Calculated properties

| Formula | Symmetry | Method | Remark | Result |
|---|---|---|---|---|
| BiAc₂Li₄Rb₂Sb₃ | Cm | PBEsol | doubtful | average high-frequency dielectric constant 10.41; directionally averaged long-wavelength refractive index 3.226 |
| BaSrGe2N4 | I-4 | PBEsol | - | average high-frequency dielectric constant 6.146; directionally averaged long-wavelength refractive index 2.479; linear birefringence (e-ray index minus o-ray index) -0.130 |
| Nb₂AlYO₈ | C2 | PBEsol | - | average high-frequency dielectric constant 5.620; directionally averaged long-wavelength refractive index 2.371 |
| Ra2MgF6 | I4/mmm | SOGGA | - | average high-frequency dielectric constant 2.577; directionally averaged long-wavelength refractive index 1.605; linear birefringence (e-ray index minus o-ray index) -0.009 |
| AlAuTi | F-43m | EV93 | doubtful | average high-frequency dielectric constant 25.10; directionally averaged long-wavelength refractive index 5.010 |
| ZrGeSSe₃ | Cmc2₁ | SG4 | doubtful | average high-frequency dielectric constant 9.449; directionally averaged long-wavelength refractive index 3.074 |
| Sc₄Sb₃AsO₁₂ | R3m | PBEsol | - | average high-frequency dielectric constant 4.644; directionally averaged long-wavelength refractive index 2.155; linear birefringence (e-ray index minus o-ray index) -0.129 |
| CdRb₂K₂P₂ | R3m | PBEsol | doubtful | average high-frequency dielectric constant 5.019; directionally averaged long-wavelength refractive index 2.240 |
| InAlSc₂N₄ | Pm | PBEsol | - | average high-frequency dielectric constant 6.278; directionally averaged long-wavelength refractive index 2.506 |
| NaLiAg4Cl6 | Cmmm | PBEsol | - | average high-frequency dielectric constant 4.493; directionally averaged long-wavelength refractive index 2.120 |
| Zn₂SrF₆ | P-31m | PBEsol | - | average high-frequency dielectric constant 2.298; directionally averaged long-wavelength refractive index 1.516; linear birefringence (e-ray index minus o-ray index) -0.027 |
| Cd₂ZnBe₃Se₃Te₃ | P31m | PBEsol | doubtful | average high-frequency dielectric constant 7.448; directionally averaged long-wavelength refractive index 2.729 |